O vacancy in an Mo(110)–a-Al₂O₃–Mo(110) sandwich containing 6.2 surplus O atoms per nm², distance to the outermost electrode plane 3.7 Å, interface 1, in am-Al₂O₃, coordination 3 Al, sheet density 8.9×10¹³ cm⁻²
functional: HSE
remark: one site in one model; includes a wider rearrangement of the stack; not checked against measurements
formation energy at the Fermi energy of the electrode, using the O₂ molecule as the chemical potential reference: 6.80 eV
energy change on transferring O from this site to an interstitial site within the gate metal (negative if favorable): 6.11 eV
energy to move O from this site to the nearer interface (negative if favorable): 2.33 eV

SiFN(CH₃)₂(ads) → N(CH₃)₂(ads) + SiF(ads) on mixed-terminated (Ni/Si) NiSi(111)
functional: r2SCAN+rVV10//rev-vdW-DF2
remark: the same calculation in rev-vdW-DF2 missed its lab check; the surface itself rearranges
energy barrier for the surface reaction from the adsorbed initial state: 0.71 eV

gas-phase dissociative electron attachment e⁻ + (CH2SiH2)2 → C2H7Si2⁻ (SMILES [CH]1[SiH2]C[SiH2]1) + H, parent molecule: 1,3-disilacyclobutane
functional: PBE0-D3(BJ)//ωB97X-D3(BJ)
remark: not checked against measurements
thermodynamic threshold energy at 0 K: 2.35 eV

freestanding (001)-oriented brookite (Pbca) TiO₂ film 6 cation layers thick, indexed in a 9.2 × 5.4 × 5.1 Å basis, double-sided replacement of oxygen with NH, 2 per side per 50 Å² cell
functional: r2SCAN+rVV10
remark: not checked against measurements
⟨M–N⟩ bond length of 4-coordinated surface N atoms: 2.02 Å
average q_Bader of surface N bound to 4 cations: -1.45 e
average metal–NH₂ bond length of surface μ_2-NH₂: 2.10 Å
mean Bader charge of surface μ_2-NH₂: -0.52 e
⟨M–O⟩ bond length of 2-coordinated surface O atoms: 1.84 Å
average q_Bader of surface O bound to 2 cations: -1.10 e

InGaZnO₄ in a low-density amorphous state at 5.24 g/cm³, O atom (of a hydroxyl; neighbours Zn at 1.97 Å (which has 4 O), In at 2.22 Å (5 O), In at 2.46 Å (3 O); H at 0.975 Å; 0.97 Å from the defect) at interstitial H (charge -1; as a hydroxyl; nearest metals Zn at 2.5 Å, In at 2.5 Å, In at 2.6 Å, Zn at 2.6 Å and In at 3.6 Å)
functional: HSE06 ΔSCF on r2SCAN geometries
remark: a learned potential made the glass; metals trap two of the electrons, and in HSE06 such forms are almost never as stable as charge +1; includes a lasting rearrangement of the glass; without the cell's charged background, about 0.2 eV higher per unit of positive charge
O 1s core-level shift (CLS) from the mean O binding energy in the pristine film: 1.05 eV

gaseous SiCl(OH)2, name: chlorodihydroxosilicon
functional: ωB97X-D3(BJ)
zero point energy (ZPE): 0.810 eV
lowest harmonic frequency: 76 cm⁻¹
highest harmonic frequency ω_max: 3920 cm⁻¹

CN adsorbed on Si-terminated Mo5Si3(110)
functional: rev-vdW-DF2
shortest interfacial C–Mo bond, adsorbate C to surface Mo: 2.07 Å
shortest interfacial N–Mo bond, adsorbate N to surface Mo: 2.42 Å
internal C-N bond length of the adsorbate: 1.20 Å

gaseous SiMeBr3, name: tribromo(methyl)silane
functional: binary-encounter-Bethe (BEB) theory on Hartree-Fock orbitals with an ωB97M-V threshold
remark: not checked against measurements
Maxwellian electron-impact ionization rate coefficient at Te = 2 eV: 3.6e-16 m³/s
Maxwellian electron-impact ionization rate coefficient at Te = 3 eV: 3.4e-15 m³/s
Maxwellian electron-impact ionization rate coefficient at Te = 5 eV: 2.4e-14 m³/s
Maxwellian electron-impact ionization rate coefficient at Te = 10 eV: 1.2e-13 m³/s

Se vacancy with added H near the interface of amorphous HfO2 on monolayer WSe2, 1.6 Å from interface 1, on the WSe₂ monolayer side
functional: HISS
remark: one site in one model; one charge is only metastable; the same calculation in HSE06 missed its lab check
Fermi level at the -2/-3 charge-state crossover, relative to the monolayer WSe₂ VBM: 2.38 eV

clean tungsten (110) versus OH-terminated amorphous SiO₂ (4.1 OH/nm²), initial uptake of HfCl4 after the inhibitor 1,3-diisopropylimidazol-2-ylidene (100 Pa; a layer with a one-molecule gap in each cell wherever it stays, which leaves SiO2 with none), at 10 Pa precursor
functional: transition-state theory on rev-vdW-DF2//r2SCAN+rVV10 (no better than guessing on published processes)
remark: this method missed its lab check on sticking probabilities; first steps on ideal surfaces, not a film's selectivity; one patch of a glass that a learned potential made; the slab has a lower form; this approach missed its lab check on selectivity; uptake on SiO2 may be too high; uptake on W(110) may be too high
log10 of the ratio of the uptake rate on W(110) to that on SiO₂ at 150 °C: 0.1
log10 of the ratio of the uptake rate on W(110) to that on SiO₂ at 250 °C: 0.4
log10 of the ratio of the uptake rate on W(110) to that on SiO₂ at 350 °C: 1.0

zinc-blende GaAs [F-43m], N on As's site, charge 0, Td symmetry
functional: r²SCAN
average N–Ga bond length (4 bonds of the defect N, 64-site supercell, single k-point): 2.084 Å
total magnetic moment (spin contribution): 0 μB

(2×1)-reconstructed Ge(100) surface with each dimer capped by one OH and one H and all OH on the same side of the row, gain peak (mostly the rock of CH3 bonded to N; the higher in wavenumber of 2 such) in the infrared difference spectrum (after less before, reacting groups only, field normal to the surface, 20 cm-1 line width) of the step O-H* + Hf(NMe2)4 → O-Hf(NMe2)3* + HNMe2, A_cell = 1.3 nm²
functional: r2SCAN+rVV10
remark: the product may have lower forms
vibrational frequency in the harmonic approximation: 1282 cm⁻¹

atomic F adsorbed on GaN(0001), with H on three in four of the top Ga atoms, coverage 0.95 per nm², reacted: on 1 Ga, H2 came loose from the slab, and in the surface 2 Ga-H bonds opened and 1 H-H bond formed
functional: HSE06-D3//r2SCAN+rVV10
remark: not checked against measurements; the slab has an unscreened polarization field; other products may be lower
energy change on reactive adsorption of the gas-phase molecule (negative if exothermic): -3.23 eV

one Pt atom on a substrate-free 1H-WSe₂ single layer with an isolated Se vacancy in the upper atomic plane of Se, initial adsorption site, atom arriving from below
functional: r2SCAN+rVV10
remark: this method missed its lab check
h above the central plane of the sheet: -2.78 Å

methylated amorphous SiO₂ as a model for SiOCH, with 2.8 Si–CH₃ nm⁻² and 1.4 OH nm⁻², (dimethylamino)dimethyl(3,3,3-trifluoropropyl)silane adsorbed, supercell area 1.45 nm², p_gas = 10 Pa
functional: transition-state theory on ωB97M-V//r2SCAN+rVV10
remark: not checked against measurements; one patch of a glass that a learned potential made; the slab may have a lower form
log10 θ_mol,eq (fractional, non-reactive) at 250 °C: -6.8

amorphous indium gallium zinc oxide (In:Ga:Zn = 1:4:1 in atomic ratio) with interstitial hydrogen, charge -1 (hydroxyl), O–In bond lengths 2.11 and 2.17 Å, H to next O 2.01 Å
functional: r²SCAN
remark: a learned potential made the glass; this method's wavenumbers just missed their lab check
harmonic wavenumber of the O–H stretching mode: 3561 cm⁻¹
O–H distance: 0.974 Å
net Bader charge of H: 0.60 e